DFT results

DFT-r2SCAN run on amorphous SiO2 between Mo(110) electrodes with 1.8 more O per nm², Mo atom (bonded to 1 O at 1.95 Å and 10 Mo at 2.62 to 3.25 Å; in the electrode's outer plane) in a stack (remark: one small model of the interface; the stack has a lower, rebuilt form) finished: ground-state QTAIM charge of Mo = 0.43 e
DD-PBE0 run on interstitial O in amorphous In-Zn oxide (In:Zn = 5:1), at a site where it rests at charge 0 as a peroxide ion, with O bonded to In at 2.12 Å, In at 2.19 Å, and O bonded to In at 2.18 Å, In at 2.42 Å (remark: a learned potential made the glass; not checked against measurements, and a related check on crystals missed; a single hole may be bound too weakly; one site in one model) finished: transition level ε(0/−) measured down from the CBM = -0.01 eV, transition level ε(−/2−) measured down from the CBM = 1.03 eV, transition level ε(0/−) measured from the VBM = 2.62 eV, transition level ε(−/2−) measured from the VBM = 1.57 eV
scalar-relativistic ωB97M-V run on isolated system of one neutral chromium atom and one neutral bromine atom, lowest state identified, atoms colliding head-on, vs. initial relative kinetic energy (remark: not checked against measurements) finished: distance of closest approach at 1000 eV = 0.555 Å, distance of closest approach at 3000 eV = 0.3871 Å
PBEsol on HSE06 geometries run on diamond (C), aluminum on a lattice site, charge +1, spin 1, about C3v symmetry, nucleus: Al with 4 C at 1.76 to 1.81 Å, part of the defect, 1.81 Å from the atom with the most spin (remark: probably depends on the cell's size; the isotropic part lacks core polarization) finished: isotropic hyperfine parameter a for ²⁷Al = -10.3 MHz, ²⁷Al dipolar hyperfine coupling b (A_∥ = a_iso + 2b) = -8.34 MHz
HSE06-D3(BJ)//r²SCAN+rVV10 run on otherwise bare GaN(10-10), reaction CH3* + H* → CH4(g) (recombinative desorption) at two bonded surface atoms (Sc-CH3 and N-H), A = 1.32 nm² per surface cell (remark: r2SCAN+rVV10 missed its lab check on barriers) finished: activation barrier = 1.07 eV
r²SCAN+rVV10 run on amorphous HfO2 with 6.7 OH per nm², reaction O-H* + Hf(NMe2)4 → O-Hf(NMe2)3* + HNMe2 (Hf(NMe2)4 = tetrakis(dimethylamido)hafnium) at a full inhibitor layer of 3-hexyne (bound by hexyne + H* → C6H11*; 2.5 per nm²), less one molecule per cell,, 1.19 nm² cell (remark: one patch of a glass that a learned potential made) finished: partial charge of the reacting O atom at the transition state from Bader analysis = -1.38 e, partial charge of the reacting H atom at the transition state from Bader analysis = 0.58 e, partial charge of the reacting Hf atom at the transition state from Bader analysis = 2.46 e, partial charge of the reacting N atom at the transition state from Bader analysis = -1.25 e
DFT-r2SCAN run on cubic AlIr [#221], self-supporting film (orientation (110), thickness 1.06 nm), slab of 5 atomic layers, ordered F adlayer (7.9 atoms/nm²) on the top surface (remark: this method missed its lab check on elements' work functions) finished: work function Φ averaged over both faces = 5.63 eV
LC-ωPBE-D3(BJ)/SMD//B3LYP-D4 run on the aqueous reaction H2O + SiH(OSiH3)3 → SiH3(OH) + SiH(OH)(OSiH3)2, undissociated molecules at 1 mol/L in pure water, no explicit solvent (remark: checked against only a few measurements) finished: G(products) − G(reactants) at 25 °C = 9.9 kJ/mol
binary-encounter-Bethe (BEB) theory on Hartree-Fock orbitals with an ωB97M-V threshold run on gaseous Co(C2H4), name: (ethylene)cobalt (remark: not checked against measurements; its ionization threshold is unsure; Hartree-Fock's electronic state may differ from DFT's; a ground state's spin is unsure; spin-contaminated) finished: total electron-impact ionization cross section Q_ion(8 eV) = 0.756 Å², total electron-impact ionization cross section Q_ion(10 eV) = 1.54 Å², total electron-impact ionization cross section Q_ion(12 eV) = 2.28 Å², total electron-impact ionization cross section Q_ion(15 eV) = 3.27 Å², total electron-impact ionization cross section Q_ion(20 eV) = 4.89 Å², total electron-impact ionization cross section Q_ion(30 eV) = 7.09 Å²
rev-vdW-DF2 run on CH2N(ads) → CH2(ads) + N(ads) on RhAl(110) with mixed Al/Rh termination (remark: not checked against measurements) finished: reaction energy relative to isolated adsorbed species, without coadsorbate interactions = 1.01 eV
DFT-r2SCAN run on In-Ga-O in the amorphous phase (In:Ga at. ratio 3:1), O atom (bonded to 4 In at 2.10 to 2.47 Å), no defects, quench #1 (remark: such values missed their lab check; a learned potential made the glass) finished: electric quadrupole coupling constant C_Q of the O-17 nucleus = 0.94 MHz, electric field gradient asymmetry parameter = 0.63
RPBE run on single Mo adatom on Ir-substituted Cu(111) (Ir in 1/4 of the top layer) (remark: not checked against measurements; the adatom is metastable, as it's lower once it enters or rearranges the surface; it may sink or react before it hops; the added element's arrangement is assumed) finished: adatom migration barrier for hopping in the most favorable direction = 0.749 eV, adatom–substrate atom exchange barrier = 0.836 eV